Calculated properties

Formula & Symmetry & System & Method & Remark & ⁶⁷Zn isotropic hyperfine interaction A$_{iso}$ [MHz] & Axial hyperfine parameter b(⁶⁷Zn) (where A∥ = a + 2b) [MHz] \\
\hline
wurtzite ZnO & P63mc & Ag on Zn's site next to F on O's site, charge +1, spin 1/2, about Cs symmetry, nucleus: Zn with 4 O at 1.96 to 1.98 Å, 3.53 Å from the atom with the most spin & PBEsol on HSE06 geometries & the isotropic part lacks core polarization & -2.78 & 1.18 \\